{"compound": "adsorbate-free Ru(0001)", "system": "reaction SiH2Cl* → SiH2* + Cl* (further dissociation; following SiH2Cl2 → SiH2Cl* + Cl*; the grafted Si is bonded to three Ru of the surface), 1.01 nm² cell", "method": "transition-state theory on r²SCAN+rVV10", "remark": "not checked against measurements; a ligand had already left the adsorbed group, unlike in the equation; the starting fragment isn't quite the equation's", "log10[k(100 °C)/s⁻¹]": 7.4, "log10[k(200 °C)/s⁻¹]": 8.0, "log10[k(300 °C)/s⁻¹]": 8.4, "log10[k(400 °C)/s⁻¹]": 8.7}
{"compound": "(0001)-oriented 4H-SiC with an otherwise H-saturated surface", "system": "reaction CH3* + H* → CH4(g) (recombinative desorption) at two neighbouring top atoms (Si-CH3 and Si-H), 0.98 nm² cell", "method": "transition-state theory on RPBE//r²SCAN+rVV10", "remark": "r2SCAN+rVV10 missed its lab check on barriers; a spin crossing wasn't calculated", "lg(k/s⁻¹) for passage through the transition state at 1100 °C": 2.1, "lg(k/s⁻¹) for passage through the transition state at 1350 °C": 3.9, "lg(k/s⁻¹) for passage through the transition state at 1600 °C": 5.2}
{"compound": "clean Si(001)-2×1 terminated by a monolayer of Ge", "system": "reaction AsH3(g) → AsH2* + H* (dissociative adsorption) at the two atoms of one dimer (bare Ge and bare Ge), 2.36 nm² cell", "method": "transition-state theory on rev-vdW-DF2//r²SCAN+rVV10", "remark": "r2SCAN+rVV10 missed its lab check on barriers", "base-10 logarithm of the rate constant (s⁻¹) at 800 °C, with the adsorbed state as the initial state": 9.3, "base-10 logarithm of the rate constant (s⁻¹) at 1000 °C, with the adsorbed state as the initial state": 9.8}
{"compound": "Ge(100)-(2×1) with 0.5 ML OH and 0.5 ML H, one of each per dimer, every OH on the same side of the dimer row", "system": "reaction O-H* + HfCl4 → O-HfCl3* + HCl (first ligand exchange), 1.28 nm² cell", "method": "transition-state theory on r²SCAN+rVV10", "remark": "this method missed its lab check on barriers", "base-10 logarithm of the rate constant (s⁻¹) at 100 °C, with the adsorbed state as the initial state": 2.6, "base-10 logarithm of the rate constant (s⁻¹) at 200 °C, with the adsorbed state as the initial state": 4.8, "base-10 logarithm of the rate constant (s⁻¹) at 300 °C, with the adsorbed state as the initial state": 6.2, "base-10 logarithm of the rate constant (s⁻¹) at 400 °C, with the adsorbed state as the initial state": 7.2}
{"compound": "otherwise clean Ge(001)-2×1 in which the first atom's dimer partner is one C atom", "system": "reaction H* + H* → H2(g) (recombinative desorption) at neighbouring atoms of two dimers in one row (Ge-H and Ge-H), 2.56 nm² cell", "method": "transition-state theory on rev-vdW-DF2//r²SCAN+rVV10", "remark": "r2SCAN+rVV10 missed its lab check on barriers; a spin crossing wasn't calculated; its electronic state is in doubt", "log10[k(300 °C)/s⁻¹]": 2.1, "log10[k(400 °C)/s⁻¹]": 3.8, "log10[k(500 °C)/s⁻¹]": 5.0}
{"compound": "TiN(100) surface, no adsorbates or surface termination groups", "system": "reaction ZnEt2 → ZnEt* + Et* (dissociative adsorption), 1.16 nm² cell", "method": "transition-state theory on r²SCAN+rVV10", "remark": "this method missed its lab check on barriers", "base-10 logarithm of the rate constant (s⁻¹) at 100 °C, with the adsorbed state as the initial state": 4.3, "base-10 logarithm of the rate constant (s⁻¹) at 200 °C, with the adsorbed state as the initial state": 6.1, "base-10 logarithm of the rate constant (s⁻¹) at 300 °C, with the adsorbed state as the initial state": 7.3, "base-10 logarithm of the rate constant (s⁻¹) at 400 °C, with the adsorbed state as the initial state": 8.1}
{"compound": "hydroxylated α-Al2O3(0001), with 15.3 bridging OH per nm²", "system": "reaction O-H* + O-BCl2* → (O)2BCl* + HCl (later ligand exchange; following O-H* + BCl3 → O-BCl2* + HCl; the grafted B is bonded to one O of the surface), 1.37 nm² cell", "method": "transition-state theory on r²SCAN+rVV10", "remark": "this method missed its lab check on barriers", "log10[k(100 °C)/s⁻¹]": 6.4, "log10[k(200 °C)/s⁻¹]": 7.7, "log10[k(300 °C)/s⁻¹]": 8.5, "log10[k(400 °C)/s⁻¹]": 9.1}
{"compound": "otherwise hydrogen-covered GaN(0001) surface", "system": "reaction GaH(g) + NH2* → NH(GaH2)* (insertion in a surface bond) at a surface Ga atom, H on three top atoms in four, a neighbouring Ga bears H, 1.05 nm² cell", "method": "transition-state theory on HSE06-D3(BJ)//r²SCAN+rVV10", "remark": "not checked against measurements; the surface rearranged as it relaxed", "base-10 logarithm of the rate constant (s⁻¹) at 700 °C, with the adsorbed state as the initial state": -0.3, "base-10 logarithm of the rate constant (s⁻¹) at 900 °C, with the adsorbed state as the initial state": 2.0, "base-10 logarithm of the rate constant (s⁻¹) at 1100 °C, with the adsorbed state as the initial state": 3.7}
{"compound": "hydroxylated rutile SnO₂(110) at terminal and bridging OH coverages of 4.7 and 4.7 per nm²", "system": "reaction O-H* + InEt3 → O-InEt2* + C2H6 (first ligand exchange), 1.29 nm² cell", "method": "transition-state theory on rev-vdW-DF2//r²SCAN+rVV10", "remark": "r2SCAN+rVV10 missed its lab check on barriers; a lower path may exist; other bonds change too; sensitive to the slab's thickness", "base-10 logarithm of the rate constant (s⁻¹) at 100 °C, with the adsorbed state as the initial state": 11.7, "base-10 logarithm of the rate constant (s⁻¹) at 200 °C, with the adsorbed state as the initial state": 11.9, "base-10 logarithm of the rate constant (s⁻¹) at 300 °C, with the adsorbed state as the initial state": 12.1, "base-10 logarithm of the rate constant (s⁻¹) at 400 °C, with the adsorbed state as the initial state": 12.2}
{"compound": "amorphous SiO2 with 4.1 OH per nm²", "system": "reaction OH* + aniline → NHPh* + H2O (surface group's replacement), 1.45 nm² cell", "method": "transition-state theory on r²SCAN+rVV10", "remark": "not checked against measurements; a higher saddle may lie on the way; one patch of a glass that a learned potential made", "base-10 logarithm of the rate constant (s⁻¹) at 100 °C, with the adsorbed state as the initial state": -8.2, "base-10 logarithm of the rate constant (s⁻¹) at 200 °C, with the adsorbed state as the initial state": -3.9, "base-10 logarithm of the rate constant (s⁻¹) at 300 °C, with the adsorbed state as the initial state": -1.2, "base-10 logarithm of the rate constant (s⁻¹) at 400 °C, with the adsorbed state as the initial state": 0.8}
{"compound": "β-Si3N4(0001) with 6.0 NH2 and 6.0 NH per nm²", "system": "etch step (*N)2(*NH)GeF + HCl(g) → (*N)2GeClF···*NH2 (HCl adding across the Ge-N back bond (to *NH); Ge in place of the reacting Si atom), 1.50 nm² cell", "method": "transition-state theory on rev-vdW-DF2//r²SCAN+rVV10", "remark": "r2SCAN+rVV10 missed its lab check on barriers; a higher saddle may lie on the way; a proton is already shared or passed in the adsorbed state", "log10 of the forward rate constant (s⁻¹) at 25 °C, starting from the adsorbed reactant": -5.4, "log10 of the forward rate constant (s⁻¹) at 250 °C, starting from the adsorbed reactant": 2.6, "log10 of the forward rate constant (s⁻¹) at 600 °C, starting from the adsorbed reactant": 6.8}
{"compound": "Si(001)-(2×1):H with non-rebonded SB steps", "system": "reaction SiHCl3(g) + H* → SiHCl2* + HCl(g) (exchange with a surface group; the two bonds swap partners) at a surface Si atom at a step's edge, 4.73 nm² cell", "method": "transition-state theory on ωB97M-V//r²SCAN+rVV10", "remark": "not checked against measurements", "base-10 logarithm of the rate constant (s⁻¹) at 800 °C, with the adsorbed state as the initial state": 0.5, "base-10 logarithm of the rate constant (s⁻¹) at 1000 °C, with the adsorbed state as the initial state": 2.4}
{"compound": "m-ZrO₂(1̄11) (clean)", "system": "reaction HfCl4 → HfCl3* + Cl* (dissociative adsorption), 1.33 nm² cell", "method": "transition-state theory on r²SCAN+rVV10", "remark": "this method missed its lab check on barriers; a lower path may exist", "base-10 logarithm of the rate constant (s⁻¹) at 100 °C, with the adsorbed state as the initial state": 0.9, "base-10 logarithm of the rate constant (s⁻¹) at 200 °C, with the adsorbed state as the initial state": 3.4, "base-10 logarithm of the rate constant (s⁻¹) at 300 °C, with the adsorbed state as the initial state": 4.9, "base-10 logarithm of the rate constant (s⁻¹) at 400 °C, with the adsorbed state as the initial state": 6.1}
{"compound": "AlN(101̄0) with full NH₂ coverage of the surface Al sites and full H coverage of the surface N sites (one per site)", "system": "reaction N-H* + SiH3(NiPr2) → N-SiH3* + HNiPr2 (first ligand exchange), 0.93 nm² cell", "method": "transition-state theory on r²SCAN+rVV10", "remark": "this method missed its lab check on barriers; a higher saddle may lie on the way", "base-10 logarithm of the rate constant (s⁻¹) at 100 °C, with the adsorbed state as the initial state": 1.2, "base-10 logarithm of the rate constant (s⁻¹) at 200 °C, with the adsorbed state as the initial state": 3.3, "base-10 logarithm of the rate constant (s⁻¹) at 300 °C, with the adsorbed state as the initial state": 4.6, "base-10 logarithm of the rate constant (s⁻¹) at 400 °C, with the adsorbed state as the initial state": 5.5}
{"compound": "Re(0001) with 1.0 F per nm² on its terrace", "system": "etch step *ReF2 + *F → ReF3(g) (the Re is an adatom, and takes F from the terrace), 1.05 nm² cell", "method": "transition-state theory on rev-vdW-DF2//r²SCAN+rVV10", "remark": "not checked against measurements; the products lie above the transition state", "lg(k/s⁻¹) for passage over the barrier at 25 °C": 4.0, "lg(k/s⁻¹) for passage over the barrier at 250 °C": 7.9, "lg(k/s⁻¹) for passage over the barrier at 600 °C": 10.0}
{"compound": "otherwise clean Si(001)-2×1 with one Sn atom replacing the atom at the nearest equivalent top site not bonded to the site", "system": "reaction H* + H* → H2(g) (recombinative desorption) at the two atoms of one dimer (Si-H and Si-H), 2.36 nm² cell", "method": "transition-state theory on HSE06-D3(BJ)//r²SCAN+rVV10", "remark": "r2SCAN+rVV10 missed its lab check on barriers", "log10[k(400 °C)/s⁻¹]": -4.1, "log10[k(600 °C)/s⁻¹]": 0.0, "log10[k(800 °C)/s⁻¹]": 2.5, "log10[k(1000 °C)/s⁻¹]": 4.3}
{"compound": "surface-fluorinated monoclinic HfO₂(1̄11) (F coverage: 18.3 atoms/nm²)", "system": "ligand transfer F* + AlH(CH3)2 → H* + AlF(CH3)2, which hands H to a top Hf atom (originally bonded to 5 F and 3 O), 1.31 nm² cell", "method": "transition-state theory on r²SCAN+rVV10", "remark": "this method missed its lab check on barriers; a lower path may exist; other bonds change too; the products lie above the transition state; the starting site has a lower form; the surface is metastable, as it has a lower form", "base-10 logarithm of the forward rate constant in s⁻¹ at 150 °C, with the adsorbed state as the initial state": -0.2, "base-10 logarithm of the forward rate constant in s⁻¹ at 250 °C, with the adsorbed state as the initial state": 2.3, "base-10 logarithm of the forward rate constant in s⁻¹ at 350 °C, with the adsorbed state as the initial state": 4.0}
{"compound": "Ti(0001) with 5.1 Cl per nm² on its terrace", "system": "etch step *TiCl2 + *Cl → TiCl3(g) (the Ti is an adatom, and takes Cl from the terrace), 1.19 nm² cell", "method": "transition-state theory on r²SCAN+rVV10", "remark": "not checked against measurements; a higher saddle may lie on the way; r2SCAN+rVV10's magnetism here may be an artefact; the products lie above the transition state", "lg(k/s⁻¹) for passage over the barrier at 25 °C": 8.7, "lg(k/s⁻¹) for passage over the barrier at 250 °C": 10.4, "lg(k/s⁻¹) for passage over the barrier at 600 °C": 11.4}
{"compound": "non-crystalline InGaZnO₄ with 6.9 surface OH per nm²", "system": "reaction O-GaMe2* + H2O → O-GaMe(OH)* + CH4 (co-reactant's ligand exchange; following O-H* + GaMe3 → O-GaMe2* + CH4; the grafted Ga is bonded to two O of the surface), 1.16 nm² cell", "method": "transition-state theory on rev-vdW-DF2//r²SCAN+rVV10", "remark": "r2SCAN+rVV10 missed its lab check on barriers; a lower path may exist; one patch of a glass that a learned potential made; other bonds change too; the barrier may be largely the molecule's release from another site", "base-10 logarithm of the rate constant (s⁻¹) at 300 °C, with the adsorbed state as the initial state": 1.2, "base-10 logarithm of the rate constant (s⁻¹) at 400 °C, with the adsorbed state as the initial state": 2.9}
{"compound": "H-covered Ge(001)-2×1, with one Sn atom as the first atom's partner in its dimer", "system": "reaction H* + H* → H2(g) (recombinative desorption) at neighbouring atoms of two dimers in one row (Ge-H and Ge-H), 2.56 nm² cell", "method": "transition-state theory on HSE06-D3(BJ)//r²SCAN+rVV10", "remark": "r2SCAN+rVV10 missed its lab check on barriers", "log10[k(300 °C)/s⁻¹]": -1.6, "log10[k(400 °C)/s⁻¹]": 0.6, "log10[k(500 °C)/s⁻¹]": 2.3}
{"compound": "adsorbate-free Si(001)-2×1 with one Ga atom on the nearest crystallographically similar top site not bonded to the site", "system": "reaction PH3(g) → PH2* + H* (dissociative adsorption) at the two atoms of one dimer (bare Si and bare Si), 2.36 nm² cell", "method": "transition-state theory on HSE06-D3(BJ)//r²SCAN+rVV10", "remark": "r2SCAN+rVV10 missed its lab check on barriers; the adsorbed state is at another site", "base-10 logarithm of the rate constant (s⁻¹) at 400 °C, with the adsorbed state as the initial state": 6.4, "base-10 logarithm of the rate constant (s⁻¹) at 600 °C, with the adsorbed state as the initial state": 7.8, "base-10 logarithm of the rate constant (s⁻¹) at 800 °C, with the adsorbed state as the initial state": 8.7, "base-10 logarithm of the rate constant (s⁻¹) at 1000 °C, with the adsorbed state as the initial state": 9.3}
{"compound": "clean Si(001)-2×1, with one P atom just under the site", "system": "reaction SiH4(g) → SiH3* + H* (dissociative adsorption) at the two atoms of one dimer (bare Si and bare Si), 2.36 nm² cell", "method": "transition-state theory on HSE06-D3(BJ)//r²SCAN+rVV10", "remark": "r2SCAN+rVV10 missed its lab check on barriers; its electronic state is in doubt", "base-10 logarithm of the rate constant (s⁻¹) at 800 °C, with the adsorbed state as the initial state": 10.9, "base-10 logarithm of the rate constant (s⁻¹) at 1000 °C, with the adsorbed state as the initial state": 11.1}